Computed values

When a surface N atom (bonded to H and 3 Si; donating an H bond to O; 1.3 Å below the adsorbate-free surface's top heavy atom) beside reacted acetic acid (split into C2H3O2 (on Si) and H (on N)) on amorphous Si3N4 with surface densities of 4.3 F per nm² and 4.3 NH per nm² (coverage 0.86 per nm²) is calculated with r2SCAN on r2SCAN+rVV10 geometries (remark: one small patch, and a learned potential made the glass; the surface is metastable, as it has a lower form; other products may be lower), the ground-state Bader charge of N is -2.07 e and the Bader atomic charge q(N) in the core-hole final state, hole charge counted is -1.65 e.